Calculated properties

| compound | symmetry | case | theory | q_Bader(Al) for one atom 2.3 Å from the defect center [e] | q_Bader(Al) for one atom 2.4 Å from the defect center [e] | average net Bader charge of 3 oxygen atoms at a distance of 2.6 Å from the defect centre [e] | q_Bader(Al) for one atom 2.6 Å from the defect center [e] | q_Bader(Al) for one atom 2.9 Å from the defect center [e] | q_Bader(O) for one atom 2.9 Å from the defect center [e] |
|---|---|---|---|---|---|---|---|---|---|
| alpha-aluminum(III) oxide | R-3c | interstitial H atom (H_i), charge +1 | r2SCAN | 2.51 | 2.51 | -1.67 | 2.51 | 2.51 | -1.67 |